strontium palladium antimonide (SrPd₂Sb) (Pnma), (100) slab, 7.8 Å thin film
functional: HISS+SOC
remark: doubtful: it includes the strain energy of another functional's geometry
surface energy σ: 1.02 J/m^2

V₃W₂Al intermetallic (P4/mmm), (101) slab, 11.7 Å thin film
functional: OFR2
remark: doubtful: it includes the strain energy of another functional's geometry
surface energy σ: 3.14 J/m^2

TiPtNiZn (I-4m2), (100) surface, 5.7 Å film
functional: DFT-r2SCAN
surface energy σ: 2.17 J/m^2

zirconium molybdenum nitride (Zr₂MoN₃) (C2/m), (100) slab, 17.1 Å thin film
functional: DFT-r2SCAN
surface energy σ: 2.46 J/m^2

TiHg intermetallic (P4/mmm), (101) slab, 14.4 Å thin film
functional: vdW-DF-cx
remark: doubtful: it includes the strain energy of another functional's geometry
surface energy σ: 1.93 J/m^2

strontium silver vanadium telluride (SrAgVTe₃) (P2₁/m), (010) slab, 4.2 Å thin film
functional: MACE-MPA-0 (machine-learned potential)
surface energy σ: 0.26 J/m^2

Ta₃Mo intermetallic (C2/m), (100) slab, 4.6 Å thin film
functional: EAM (force field)
surface energy σ: 2.06 J/m^2

La3CuO6 (P2/m), (110) surface, 12.6 Å film
functional: DFT (LDA)
remark: doubtful: it includes the strain energy of another functional's geometry
surface energy σ: 0.92 J/m^2

Au₄InSn₂ intermetallic (Pbam), (010) slab, 15.6 Å thin film
functional: MS-PBEl
remark: doubtful: it includes the strain energy of another functional's geometry
surface energy σ: 0.57 J/m^2

Au4Cu2Zn3 (C2/m), (010) surface, 7.6 Å film
functional: vdW-DF3-opt1
remark: doubtful: it includes the strain energy of another functional's geometry
surface energy σ: 1.40 J/m^2

Rh₃Cu intermetallic (P6̄m2), (112̄0) slab, 6.7 Å thin film
functional: PET-MAD-S 1.6 (machine-learned potential)
surface energy σ: 2.39 J/m^2

Ti₂ZnAl₃ intermetallic (Cmmm), (100) slab, 3.8 Å thin film
functional: DFT-HSE06
remark: doubtful: it includes the strain energy of another functional's geometry
surface energy σ: 1.97 J/m^2